Simulation summary

Ba$_{2}$Pt$_{4}$GaSn$_{3}$ (P$\bar{4}$m2)
functional: r²SCAN
L* value: 82
CIE a*: -1
CIELAB b* (+ yellow, − blue): 16
chroma (C*$_{ab}$): 16

NiSeO4 (Pmn21)
functional: r2SCAN+U
mean Ni Bader volume: 9.2 Å3
mean Se Bader volume: 7.9 Å3
mean O Bader volume: 12.8 Å3

La$_{3}$Zn$_{2}$Al$_{9}$ (Immm)
functional: r²SCAN
absorption cross section per particle volume (C$_{abs}$/V) for a small sphere immersed in water, 400 to 700 nm: 11 μm²/μm³
absorption cross section per particle volume (C$_{abs}$/V) for a small sphere immersed in water, 700 to 1350 nm: 3.9 μm²/μm³

As2TeSe6 (C2/m)
functional: r2SCAN+rVV10
DOS(E$_{F}$): 0.43 per eV per atom

C$_{20}$H$_{24}$Br$_{2}$N$_{8}$O$_{6}$S$_{2}$ (P$\bar{1}$)
functional: r2SCAN + SOC
valence-band spin splitting: 0.00 meV
valence-band spin-splitting strength α$_{v}$: 0.00 eV Å
conduction-electron spin splitting: 0.00 meV
spin-splitting coefficient α for conduction electrons: 0.00 eV Å

Mg$_{2}$IrCu (Fm$\bar{3}$m)
functional: r²SCAN
Ir 5d PDOS at E$_{F}$ (states/eV/Ir atom): 0.43
Cu 3d PDOS at E$_{F}$ (states/eV/Cu atom): 0.11

Ba2AuGe3 (Fmmm)
functional: r²SCAN
plasma frequency: 1.46 eV
rms electron group velocity at E$_{F}$: 3.95 ×10⁵ m/s
product of resistivity and mean free path: 104 ×10⁻¹⁶ Ω m²
minimum plasma frequency: 1.05 eV
ω$_{p}$,max: 1.88 eV
product of bulk resistivity and mean free path (ρ$_{0λ}$) along the optimal axis: 70.7 ×10⁻¹⁶ Ω m²

Y$_{2}$Fe$_{5}$C$_{4}$ (Fmmm)
functional: r²SCAN
absorption cross section per particle volume (C$_{abs}$/V) for a small sphere immersed in water, 400 to 700 nm: 13 μm²/μm³
absorption cross section per particle volume (C$_{abs}$/V) for a small sphere immersed in water, 700 to 1350 nm: 5.0 μm²/μm³

Mg$_{4}$PdSn (C2/c), 119Sn Mössbauer resonance
functional: r²SCAN
δ$_{IS}$ (Sn, rel. to CaSnO$_{3}$ or SnO$_{2}$): 2.15 mm/s
Mössbauer quadrupole splitting of tin: 0.77 mm/s
V$_{zz}$ at the Sn nucleus: -8.49 ×10²¹ V/m²
η$_{Q}$(Sn): 0.77

Sr$_{4}$PSe$_{2}$Cl (I4/mmm)
functional: HSE
computed E$_{g}$^dir: 2.03 eV
computed E$_{g}$^SOC: 2.00 eV

MgInGa$_{6}$ (Pmm2)
functional: r²SCAN
plasma frequency: 7.02 eV
rms electron group velocity at E$_{F}$: 10.3 ×10⁵ m/s
product of resistivity and mean free path: 10.9 ×10⁻¹⁶ Ω m²
minimum plasma frequency: 5.66 eV
ω$_{p}$,max: 8.07 eV
product of bulk resistivity and mean free path (ρ$_{0λ}$) along the optimal axis: 8.72 ×10⁻¹⁶ Ω m²

CaLa$_{2}$ZrAs$_{4}$ (P2/m)
functional: r2SCAN+rVV10
avg. Im ε$_{inter}$ for λ from 800 to 2500 nm: 11

ZrSi$_{2}$ (zirconium disilicide) (Cmmm)
functional: r²SCAN
avg. Im ε$_{inter}$ for λ from 800 to 2500 nm: 33

Ca$_{2}$NiCoN$_{2}$ (Pmmm)
functional: r²SCAN
hole mass along the b-axis: 1.1 mₑ
m$_{h}$* along c: 2.7 mₑ
a-axis hole effective mass: 17 mₑ

Cr$_{5}$CoIr$_{6}$ (Immm)
functional: r²SCAN
heat of formation: -0.22 eV per atom

CaLa2PdO6 (P21/c)
functional: r²SCAN
size of the La NMR quadrupolar coupling C$_{Q}$: 62.9 MHz
highest nuclear quadrupole resonance frequency of lanthanum: 13.4 MHz

In$_{3}$Bi$_{2}$ (C2/c)
functional: r2SCAN+rVV10
heat of formation: 0.04 eV per atom

chalcopyrite zinc germanium diphosphide
functional: r2SCAN + SOC
spin-orbit split-off energy: 0.071 eV
valence-band spin splitting: 0.00 meV
conduction-electron spin splitting: 0.00 meV

Ba$_{6}$RhN$_{2}$I$_{3}$ (C2/m)
functional: r2SCAN+rVV10
per-atom electron population of the occupied Ba(5p) states: 6.0
DOS-weighted average of E − E$_{VBM}$ over occupied Ba 5p states: -12.63 eV
per-atom electron population of the occupied Rh(4d) states: 9.1
DOS-weighted average of E − E$_{VBM}$ over occupied Rh 4d states: -0.72 eV
per-atom electron population of the occupied N(2p) states: 4.7
DOS-weighted average of E − E$_{VBM}$ over occupied N 2p states: -0.42 eV

HfCuGe$_{2}$ (P4/nmm)
functional: r²SCAN
avg. Im ε$_{inter}$ for λ from 800 to 2500 nm: 31

CaAl2Si2-type BaCd$_{2}$As$_{2}$
functional: r2SCAN+rVV10
mean Ba Bader volume: 27.3 Å3
mean Cd Bader volume: 22.5 Å3
mean As Bader volume: 31.9 Å3

BaCd$_{2}$Sb$_{2}$ (P$\bar{3}$m1)
functional: r2SCAN+rVV10
highest nuclear quadrupole resonance frequency of antimony: 18.4 MHz

CsYHgSe$_{3}$ (Cmcm)
functional: r2SCAN+rVV10
bulk modulus B: 28 GPa

LaMoO$_{5}$ (P2$_{1}$/c)
functional: r²SCAN
mean atoms-in-molecules (AIM) charge on La: 2.27 e
mean atoms-in-molecules (AIM) charge on Mo: 2.75 e
mean atoms-in-molecules (AIM) charge on O: -1.00 e

CaRh$_{4}$B (P6/mmm)
functional: r²SCAN
imaginary dielectric function ε$_{2}$ (interband only) at 0.5 eV: 85
imaginary dielectric function ε$_{2}$ (interband only) at 0.75 eV: 60
imaginary dielectric function ε$_{2}$ (interband only) at 1 eV: 49
imaginary dielectric function ε$_{2}$ (interband only) at 1.25 eV: 36
imaginary dielectric function ε$_{2}$ (interband only) at 1.5 eV: 29
imaginary dielectric function ε$_{2}$ (interband only) at 2 eV: 21

Mn$_{2}$OF$_{3}$ (C2/m)
functional: r2SCAN+U
heat of formation: -2.63 eV per atom

C$_{14}$H$_{38}$N$_{4}$NiO$_{10}$ (P$\bar{1}$)
functional: r2SCAN+rVV10
V$_{zz}$ at the Ni nucleus: 10.7 ×10²¹ V/m²
η$_{Q}$(Ni): 0.10
size of the Ni NMR quadrupolar coupling C$_{Q}$: 41.7 MHz
highest nuclear quadrupole resonance frequency of nickel: 20.9 MHz

La2Pt3Zn4Ga (P-4m2)
functional: r²SCAN
per-atom electron population of the occupied La(5d) states: 2.3
mean energy of the filled lanthanum 5d states measured from the Fermi level: -2.77 eV
per-atom electron population of the occupied La(4f) states: 0.2
mean energy of the filled lanthanum 4f states measured from the Fermi level: -2.03 eV
per-atom electron population of the occupied Pt(5d) states: 9.2
mean energy of the filled platinum 5d states measured from the Fermi level: -3.34 eV

La$_{8}$Ni$_{2}$C (C2/m)
functional: r²SCAN
heat of formation: -0.14 eV per atom

HfAgAu$_{2}$ (Pmmn)
functional: r²SCAN
real part of the dielectric constant at a wavelength of 633 nm: -2.7
imaginary part of the relative permittivity at 633 nm: 16

melilite-type Eu$_{2}$Be$_{2}$SiO$_{7}$
functional: r²SCAN
per-atom electron population of the occupied O(2p) states: 5.0
DOS-weighted average of E − E$_{VBM}$ over occupied O 2p states: -2.79 eV

Zr$_{3}$Ir$_{2}$AuZn$_{3}$ (P$\bar{6}$2m)
functional: r²SCAN
mean Zr Bader volume: 13.7 Å3
mean Ir Bader volume: 24.2 Å3
mean Au Bader volume: 22.9 Å3
mean Zn Bader volume: 14.4 Å3